Computed values

compound & space group & theory & result & lab value \\
\hline
stannite Cu2GeTe4Zn & - & r²SCAN+rVV10 & density ρ 6.01 g/cc; formation energy with respect to competing phases 14 meV/atom; energy of cohesion 3.21 eV atom⁻¹ & density 6.067 g/cm³ (stannite, 300 K, X-ray) \\
As4K4Ra2Sn & Cc, No. 9 & DFT (r2SCAN) & volume per atom 36.5 Å³ per atom & - \\